DFT results

According to r2SCAN, Ba2Pt6SiB (R-3m) has a B 2p orbital occupancy per atom of 2.8 and a mean energy of the filled boron 2p states measured from the Fermi level of -4.25 eV.
According to r2SCAN, SrLa2Mg (Immm) has a La 5d orbital occupancy per atom of 2.7, a mean energy of the filled lanthanum 5d states measured from the Fermi level of -0.72 eV, a La 4f orbital occupancy per atom of 0.1 and a mean energy of the filled lanthanum 4f states measured from the Fermi level of -0.47 eV.
According to r2SCAN, ScInO (R-3m) has an O 2p orbital occupancy per atom of 4.9 and a mean energy of the filled oxygen 2p states measured from the Fermi level of -6.29 eV.
At the r2SCAN+rVV10 level, MgNi2Bi4 (Cmcm) shows a Ni 3d orbital occupancy per atom of 9.0, a mean energy of the filled nickel 3d states measured from the Fermi level of -2.10 eV, a Bi 6s orbital occupancy per atom of 1.9, a mean energy of the filled bismuth 6s states measured from the Fermi level of -11.07 eV, a Bi 6p orbital occupancy per atom of 3.4 and a mean energy of the filled bismuth 6p states measured from the Fermi level of -3.11 eV.
At the r2SCAN level, ScMn3C2 (Amm2) shows a Sc 3d orbital occupancy per atom of 1.9, a mean energy of the filled scandium 3d states measured from the Fermi level of -2.48 eV, a Mn 3d orbital occupancy per atom of 5.6, a mean energy of the filled manganese 3d states measured from the Fermi level of -2.65 eV, a C 2p orbital occupancy per atom of 3.5 and a mean energy of the filled carbon 2p states measured from the Fermi level of -4.64 eV.
According to r2SCAN+rVV10, Cs6WP4 (P63mc) has a Cs 5p orbital occupancy per atom of 5.9, an occupied Cs 5p band centre relative to the VBM of -9.79 eV, a W 5d orbital occupancy per atom of 4.8, a P 3p orbital occupancy per atom of 4.3 and an occupied P 3p band centre relative to the VBM of -1.57 eV.
According to r2SCAN+rVV10, K3RaI4 (P63/mmc) has a K 3p orbital occupancy per atom of 6.0, a mean energy of the filled potassium 3p states measured from the Fermi level of -16.56 eV, an I 5p orbital occupancy per atom of 5.7 and a mean energy of the filled iodine 5p states measured from the Fermi level of -5.01 eV.
At the r2SCAN level, CaBi2IrO8 (Cmmm) shows an O 2p orbital occupancy per atom of 4.9 and a mean energy of the filled oxygen 2p states measured from the Fermi level of -3.44 eV.